Calculated properties

When the reaction C8H11O2Si* + H2O → C8H12O3Si + H* at a full inhibitor layer of trimethoxy(phenyl)silane (bound by SiPh(OMe)3 + H* → SiC8H11O2* + CH4O; 2.5 per nm²) on non-crystalline HfO2 with 6.7 surface OH groups per square nanometer (1.19 nm² supercell, gas pressure 10 Pa) is calculated with transition-state theory on optB88-vdW//r²SCAN+rVV10 (remark: r2SCAN+rVV10 missed its lab check on layers' densities and losses; a higher saddle may lie on the way; one patch of a glass that a learned potential made; with estimated vibrations), the log10(k/s⁻¹) from the adsorbed state at 250 °C is 1.0.